DFT (r2SCAN) predicts that FrAs₄O₆At (space group P6/mmm) has a r2SCAN E_g w/o SOC of 2.66 eV.